Calculated properties

Within HISS, the oxygen vacancy in monoclinic HfO₂ (on O bonded to 3 Hf at 2.08 Å on average, magnetization 0 μB per cell at charge +2 and 1 μB per cell at charge +1) (remark: such values missed their lab check) is found to have a PL FWHM (0 K, electron capture, initial charge +2) of 0.52 eV.
NMe3 adsorbed on Si(100)-(2×1), with one H on each dimer atom (non-dissociative adsorption, θ = 0.85 nm⁻²) was studied in rev-vdW-DF2//r2SCAN+rVV10 (remark: not checked against measurements), where its binding energy to the surface (negative if bound) equals -0.28 eV.
An O atom (neighbours Zn at 1.98 Å (which has 4 O), In at 2.09 Å (6 O), In at 2.14 Å (4 O), In at 2.58 Å (5 O); 3.72 Å from the defect) at an O vacancy holding two H (charge 0; as two H on metals; the missing O was bonded to 4 In and 1 Zn; nearest metals Zn at 1.7 Å, In at 2.4 Å, In at 2.6 Å, In at 2.7 Å and In at 2.7 Å) in amorphous oxide of In and Zn in the atomic ratio 5:1 was studied in LAK on r2SCAN geometries (remark: such values missed their lab check; a learned potential made the glass; the sign means little, as η is near 1), where its C_Q (e²qQ/h) of ¹⁷O equals -3.22 MHz and its quadrupolar asymmetry parameter ηQ equals 0.94.
Within LAK on r2SCAN geometries, an O atom (bonded to 2 Ga and 2 Zn at 1.87 to 2.26 Å) in underdense amorphous InGaZnO₄ of density 5.53 g/cm³ (defect-free quenched configuration #5) (remark: such values missed their lab check; a learned potential made the glass) is found to have a C_Q (e²qQ/h) of ¹⁷O of -3.43 MHz.
The reaction O-H* + Ru(EtCp)2 → O-Ru(EtCp)* + EtCpH (Ru(EtCp)2 = bis(ethylcyclopentadienyl)ruthenium) at a full inhibitor layer of hexamethyldisilazane (bound by SiMe3(NHSiMe3) + H* → SiC3H9* + SiC3H11N; 2.8 per nm²), less one molecule per cell, on amorphous SiO₂ with 4.1 OH per 100 Å² of surface (1.45 nm² supercell) was studied in rev-vdW-DF2//r2SCAN+rVV10 (remark: not checked against measurements; one patch of a glass that a learned potential made; the slab has a lower form), where its ETS relative to the separated reactants equals 1.64 eV, its activation barrier from the adsorbed state equals 2.30 eV, its reaction energy before product desorption, relative to the separated reactants equals 0.87 eV and its ΔE_rxn (separated reactants → separated products) equals 2.00 eV.
Within r2SCAN+rVV10//rev-vdW-DF2, the reaction CHCHCO* → CCHCO* + H* on Ru(0001) (remark: the same calculation in rev-vdW-DF2 missed its lab check) is found to have an activation energy from the adsorbed reactant of 0.37 eV.
the gas-phase dissociation SiF2(OMe)⁻ → SiF2 + OCH3⁻ was studied in ωB97M-V//ωB97X-D3(BJ) (remark: not checked against measurements), where its D(0 K) equals 3.33 eV.
the gas-phase reaction C2H4 → CH2CH + H was studied in optB88-vdW//PBE0-D3(BJ), where its reaction enthalpy at 298 K equals 452.4 kJ/mol.
Si nitride Si-N bond cleavage by F⁻ (Si(OH)₃-NHSi(OH)₃ cluster, water as solvent) (3 additional explicit H₂O, etchant at 1 mol L⁻¹, associative reaction path) was studied in LC-ωPBE-D3(BJ)/SMD//B3LYP-D4 (remark: this method missed its lab check; ωB97M-V's Si-N barriers are far below those from measured etch rates), where its Gibbs free energy barrier at 25 °C (largest rise from the reactants or any preceding minimum) equals 56.0 kJ/mol and its log10 of the per-bond transition state theory rate in s⁻¹ at 25 °C in 1 M etchant equals 3.0.
the homogeneous gas-phase silylation step Hf(CH₃O)₄ + Si₂H₆ → Hf(CH₃O)₃(SiH₃) + SiH₃OCH₃ was studied in PW6B95-D3(BJ)//ωB97X-D3(BJ) (remark: not checked against measurements), where its enthalpy of reaction at 298 K equals 69.6 kJ/mol.
atomic Cl adsorbed on TiN(111), with a full layer of NH in the places of the next N (adsorbate density 1.08 nm^-2) was studied in r2SCAN+rVV10 (remark: an idealized termination), where its total Bader charge summed over the adsorbate atoms, net of nuclear charge equals -0.75 e, its work function change upon adsorption equals 2.35 eV and its adsorbate magnetic moment, Hirshfeld spin analysis, magnitude equals 0.00 μB.
[SiF₃(OH)₃]2- + HF = [SiF₄(OH)₂]2- + H₂O (aqueous) was studied in ωB97M-V/SMD//B3LYP-D4 with 12 explicit outer waters plus a DLPNO-CCSD(T) correction found without them (remark: not checked against measurements, and ωB97M-V/SMD's mean absolute error on binding constants is 1.8 log units), where its log_10 K (25 °C) equals 6.6.
Within HSE06 on r2SCAN geometries, an O atom (bonded to 1 Ga and 3 Zn; 3.99 Å from the defect) at interstitial H (charge -1; as a hydroxyl; nearest metals Ga at 2.3 Å, Zn at 2.4 Å, Zn at 2.5 Å, Zn at 2.6 Å and Zn at 2.6 Å) in In-Ga-Zn oxide (amorphous, 1:3:6 metal atomic ratio) (remark: such values missed their lab check; a learned potential made the glass; metals trap two of the electrons, and in HSE06 such forms are almost never as stable as charge +1; includes a lasting rearrangement of the glass) is found to have a C_Q (e²qQ/h) of ¹⁷O of -2.28 MHz.
Within CCSD(T)//ωB97X-D3(BJ), the Ga + CF₃ dissociation channel of the isolated Ga(CF₃) molecule (remark: not checked against measurements) is found to have a BDE at 0 K of 2.80 eV.
Within PBE0-D3(BJ)//ωB97X-D3(BJ), the gas-phase dissociative ionization e⁻ + MoSF2 → MoF2 + S⁺ + 2 e⁻ (remark: not checked against measurements) is found to have a thermochemical onset at 0 K of 14.98 eV.
Within rev-vdW-DF2, inward diffusion of S at the Al-terminated θ-CuAl2(001) surface (1.4 S atoms/nm², from its most stable site on the surface to that 2.15 to 5 Å deep) (remark: not checked against measurements; rough, as the saddle is mainly a motion of other atoms) is found to have a ZPE-corrected barrier minus uncorrected barrier of -0.01 eV and a rate prefactor ν at 300 °C of 4.5e+12 s⁻¹.
Within scalar-relativistic r2SCAN, an isolated neutral Mg–K atom pair (lowest electronic state identified) is found to have a highest occupied molecular orbital energy at a separation of 0.125 Å of -3.05 eV, a highest occupied molecular orbital energy at a separation of 0.15 Å of -2.84 eV, a highest occupied molecular orbital energy at a separation of 0.2 Å of -2.29 eV, a highest occupied molecular orbital energy at a separation of 0.25 Å of -4.92 eV, a highest occupied molecular orbital energy at a separation of 0.3 Å of -5.69 eV and a highest occupied molecular orbital energy at a separation of 0.35 Å of -5.82 eV.
Within optB88-vdW//rev-vdW-DF2, the elementary step SiHCl₃* + * → SiCl₃* + H* on tetragonal WSi₂(112) with Si termination (remark: not checked against measurements) is found to have a reaction energy with each species adsorbed separately of -1.28 eV.
P substituting for one Ti atom at a depth of 2.2 Å in Ti(0001) was studied in rev-vdW-DF2 (remark: this method missed its lab check on pure metals; magnetic, but relaxed without spin; run without spin, though it may be magnetic), where its substitution energy E_sub with PH₃ gas minus 3/2 H₂ as the P reservoir and solid Ti as the Ti reservoir equals -2.21 eV and its solute segregation energy (zero at the corresponding site 4.5 Å deep, negative where this site is more stable) equals 0.23 eV.
Si nitride Si-N bond cleavage by F⁻ (Si(NHSiH₃)₂F-NHSiH₃ cluster, water as solvent) (3 additional explicit water molecules, 1 M etchant, associative pathway, not the lowest path found) was studied in DLPNO-CCSD(T)/CBS//B3LYP-D4 plus ωB97M-V/SMD solvation (remark: this method missed its lab check; ωB97M-V's Si-N barriers are far below those from measured etch rates), where its Gibbs free energy barrier at 25 °C (largest rise from the reactants or any preceding minimum) equals 87.3 kJ/mol.
one Sr atom on free-standing monolayer 1H-MoS2 with a vacancy of one Mo and all its six S neighbours was studied in rev-vdW-DF2 on r2SCAN+rVV10 geometries (remark: not checked against measurements; the empty opening is metastable; leaving the opening costs more), where its through-sheet diffusion barrier from where the atom lands equals 1.02 eV.
Within r2SCAN+rVV10//rev-vdW-DF2, MoO₂* → MoO* + O* on Mo(321) already carrying 16.2 × 10¹⁴ Si adatoms/cm² (surface cell area 1.11 nm²) (remark: this method puts whole depositions too far uphill; the surface itself rearranges) is found to have a reaction energy with each species adsorbed separately of 0.08 eV.
Within rev-vdW-DF2//r2SCAN+rVV10, the removal of one surface atom as AlH3(g) on clean Al(100) surface after uptake of 25.1 H atoms/nm² (1.27 nm² surface cell) (remark: not checked against measurements; a rebuilt layer, which a real surface needn't reach; an upper bound) is found to have a removal energy at the easiest site found, with any ligands taken from the surface of 1.64 eV.
the gas-phase dissociation Mg(NH2)⁺ → Mg⁺ + NH2 was studied in ωB97M-V//ωB97X-D3(BJ) (remark: not checked against measurements), where its D(0 K) equals 2.44 eV.
The titanium interstitial in zeta-Nb₂O₅ was studied in r2SCAN with HSE06 band edges + a polaron self-interaction correction (remark: a lower state may be missing), where its ZPL energy for hole capture by the +3 charge state equals 3.15 eV, its reorganisation energy λ for hole capture by a centre of charge +3 equals 1.04 eV, its average phonon energy ⟨ħω⟩ for hole trapping at a defect of charge +3 equals 72 meV, its HR factor S, lower limit (h⁺ capture, charge state +3) equals 14.4, its classical activation barrier to radiationless hole capture at a centre of charge +3 equals 1.08 eV and its full width at half maximum of the emission band at 300 K for hole capture at charge +3 equals 0.68 eV.
The recoil ejection of Si(NH2) from the surface of Si₃N₄ (amorphous, rearranged, with NH₂ and NH) (1.16 nm² cell, 0 K, one simulation of a 15.18 eV kick along the outward normal to the whole Si(NH₂) unit, which is anchored by 3 Si-N bonds and whose Si sits 2.25 Å below the top atom) was studied in r2SCAN molecular dynamics (remark: a learned potential made the glass), where its restoring force on Si(NH₂) at 6.63 fs equals 8.65 eV/Å, its restoring force on Si(NH₂) at 14.79 fs equals 9.73 eV/Å, its restoring force on Si(NH₂) at 24.56 fs equals 7.07 eV/Å, its restoring force on Si(NH₂) at 43.01 fs equals 0.87 eV/Å, its restoring force on Si(NH₂) at 70.24 fs equals -0.82 eV/Å and its restoring force on Si(NH₂) at 97.23 fs equals 2.50 eV/Å.
the gas-phase dissociation Hf(NH2)(NMe2)3⁻ → Hf(NMe2)3⁻ + NH2 was studied in ωB97M-V//ωB97X-D3(BJ) (remark: not checked against measurements; the ion is at best metastable), where its D(0 K) equals 3.80 eV.
2H-MoTe₂ (monolayer, free-standing), defect: CH_Te was studied in dielectric-dependent range-separated hybrid r2SCAN (remark: such values missed their lab check), where its E(0/−1) - E_VBM equals 0.65 eV, its E_CBM - E(0/−1) equals 1.26 eV and its (0/-1) charge transition level relative to the vacuum level equals -4.75 eV.
Within scalar-relativistic CCSD(T), an isolated neutral Cs–Pt atom pair (collision treated classically, repulsive wall only, lowest state found, as a function of relative translational energy) (remark: not checked against measurements) is found to have a cross section for momentum transfer at an energy of 100 eV of 5.75 Å² and a cross section for momentum transfer at an energy of 300 eV of 3.88 Å².
Within ωB97X-D3(BJ), gaseous Ga(OMe)2⁻ (singlet, anion of: dimethoxogallium) is found to have a shortest Ga–O bond length (central atom to ligand) of 1.899 Å, a longest Ga(center)–O(ligand) distance of 1.931 Å and a θ_O-Ga-O of 97 °.
A surface O atom (bonded to 3 Al, and to Si of the adsorbate; level with the adsorbate-free surface's top heavy atom) beside reacted SiH3Cl (split into SiH3 (on O) and Cl (on Al)) on clean (0001)-oriented α-Al₂O₃ surface (0.73 nm⁻² coverage) was studied in r2SCAN on r2SCAN+rVV10 geometries (remark: other products may be lower), where its ground-state partial charge on O from Bader analysis equals -1.69 e and its O Bader charge (core-hole state, incl. hole charge) equals -0.99 e.
Within scalar-relativistic r2SCAN, an isolated neutral Al–Br atom pair (lowest state identified, spin-unrestricted SCF) is found to have a Nα − Nβ at R = 1.3 Å of 0.00, a Nα − Nβ at R = 1.4 Å of 0.00, a Nα − Nβ at R = 1.5 Å of 0.00, a Nα − Nβ at R = 1.6 Å of 0.00, a Nα − Nβ at R = 1.8 Å of 0.00 and a Nα − Nβ at R = 2 Å of 0.00.